First-principles data

At the r²SCAN level, Cu6ZrO8 (space group Fm-3m) shows an energy of formation of -1.3 eV/atom.
At the r²SCAN level, BaLa2Ru (space group Pmmn) shows an energy of formation of -0.2 eV/atom.
According to r2SCAN+rVV10, rhombohedral LiDySe2 (lithium dysprosium selenide) (space group R-3m, no. 166) has an energy of formation of -2.0 eV/atom.
At the r²SCAN level, orthorhombic Cd1 Se4 Te1 Zn4 (space group Imm2, no. 44) shows an energy of formation of -0.8 eV/atom.
According to r²SCAN, orthorhombic intermetallic CaAu (space group Cmcm, no. 63) has an energy of formation of -0.8 eV/atom.
According to r2SCAN+rVV10, orthorhombic intermetallic La3Pt2Cu (space group Pnma, no. 62) has an energy of formation of -0.9 eV/atom.
According to r²SCAN, tetragonal MnNi6Ge (manganese nickel germanide) (space group P4/mmm, no. 123) has an energy of formation of -0.2 eV/atom.
According to r2SCAN+rVV10, BaSm2O4 (space group Pnma) has an energy of formation of -3.5 eV/atom.